Simulation summary

HSE06-D3//r2SCAN+rVV10 run on atomic Cl adsorbed on GaN(0001), with H on three in four of the top Ga atoms, coverage 0.95 per nm², reacted: on 1 Ga, H2 came loose from the slab, and in the surface 2 Ga-H bonds opened and 1 H-H bond formed (remark: not checked against measurements; the slab has an unscreened polarization field; other products may be lower) finished: reactive adsorption energy from the gas (negative if exothermic) = -2.45 eV
rev-vdW-DF2//r2SCAN+rVV10 run on acetic acid adsorbed on Si(111), with one H on each top Si atom, coverage 0.87 per nm², reacted: C2H5O2 (with H from the surface, on Si) (remark: not checked against measurements; other products may be lower) finished: reactive adsorption energy from the gas (negative if exothermic) = -0.91 eV
RPBE-D3//r2SCAN+rVV10 run on adsorption structure of CF3COOH on dehydrated a-SiO2 bearing 1.4 free OH nm⁻² and strained, surface-exposed silicon atoms, coverage 0.69 per nm², reacted: split into C2O2F3 (on Si) and H (on O), 1 O-H bond opened (remark: the same calculation in r2SCAN+rVV10 missed its lab check; one small patch, and a learned potential made the glass; the surface is metastable, as it has a lower form; other products may be lower) finished: reactive adsorption energy from the gas (negative if exothermic) = -2.01 eV
r2SCAN+rVV10 run on HI adsorbed on bare Ru(0001), coverage 0.99 per nm², reacted: split into I (on Ru) and H (on Ru), 1 I-H bond opened (remark: this method missed its lab check; other products may be lower) finished: reactive adsorption energy from the gas (negative if exothermic) = -3.50 eV